DFT results

Q: What does PBE give for the (001) surface of NaLuO2 in I41/amd (7.5 Å film)?
A: The surface energy σ is 0.8 J m-2.